| Formula | Symmetry | System | Theory | Remark | Result |
|---|---|---|---|---|---|
| Ga1 In1 O4 Zn1 | R3m, rhombohedral | Ge on the Ga site (Ge_Ga), ordered model, charge +1, no free-carrier scattering, averaged over directions | r²SCAN + T-matrix and Boltzmann transport | this method missed its lab check on dopants that give free carriers; the defect's scattering is probably a little low; the real, disordered material conducts heat much less well | defect concentration at which κ_latt(300 K) is 10% below its defect-free value 6.5e+20 cm⁻³ |
| dried amorphous SiO2, with strained, exposed Si and 1.4 free OH per nm² | - | SnCl4 adsorbed, 1.45 nm² cell, gas at 10 Pa | transition-state theory on HSE06-D3(BJ)//r²SCAN+rVV10 | not checked against measurements; one patch of a glass that a learned potential made; the slab has a lower form | base-10 logarithm of the equilibrium fractional coverage of the intact adsorbate at 250 °C, without reactions -4.6 |
| Ru | P63/mmc, hexagonal | unsupported (11-20) film with a thickness of 0.41 nm, made, 3 atomic layers, 300 K, current along [0001] | PBEsol + non-self-consistent spin-orbit coupling on rescaled r²SCAN geometries | not checked against measurements; functionals differ widely on its moments | Sharvin conductance per unit width 6.09 G₀/nm; ballistic Landauer conductance per cross-sectional area G/A 1.17 ×10¹⁵ S/m²; specific ballistic conductance (G/A) divided by its bulk value 0.704; σ/σ_bulk (same constant τ) 0.367 |
| hydroxylated monoclinic HfO2(-111), with 2.3 terminal OH and 2.3 bridging OH per nm² | - | F atom (in F5W; bonded to W; F-W 1.85 Å) of the adsorbed product of the step O-H* + WF6 → O-WF5* + HF, coverage 0.76 per nm² | PBEsol ΔSCF on r²SCAN+rVV10 geometries | not checked against measurements; the product may have lower forms | F 1s CLS vs. W-bonded F in gas-phase WF6 -3.47 eV |
| MoOCl2* → MoCl2* + O* on Mo(111) | - | - | r²SCAN+rVV10//rev-vdW-DF2 | the same calculation in rev-vdW-DF2 missed its lab check | intrinsic activation energy of the surface step, from the adsorbed reactant 0.78 eV |